Computed values

## Ru (#194), Cu_Ru + O_i defect complex, cell with 96 lattice sites, defect–defect distance 2.83 Å, 3 bridging host atoms, O 4-fold coordinated to Ru
r2SCAN results
V_rel(pair) − ΣV_rel(isolated defects): 0.1 Å3
largest displacement among the host lattice atoms: 0.39 Å
q_Bader(Cu): 0.06 e
shortest copper-ruthenium distance: 2.62 Å
offset Δr(Cu) from the lattice site: 0.05 Å
q_Bader(O): -0.96 e

## Mo (#229), substitutional Ti-Cl pair (both on Mo sites), d = 2.40 Å vs 2.73 Å on the ideal lattice, 1 host neighbor in common, 108-site cell
r2SCAN results
V_rel(pair) − ΣV_rel(isolated defects): 0.9 Å3
largest displacement among the host lattice atoms: 0.08 Å
q_Bader(Ti): 1.19 e
shortest titanium-molybdenum distance: 2.73 Å
offset Δr(Ti) from the lattice site: 0.03 Å
q_Bader(Cl): -0.83 e

## Cu (#225), Ag_Cu + B_i defect complex, separated by 4.07 Å, 1 host atom adjacent to both, 6 Cu around B, 108-site supercell
r2SCAN results
V_rel(pair) − ΣV_rel(isolated defects): 0.0 Å3
largest displacement among the host lattice atoms: 0.20 Å
q_Bader(Ag): -0.18 e
shortest silver-copper distance: 2.55 Å
offset Δr(Ag) from the lattice site: 0.03 Å
q_Bader(B): -0.24 e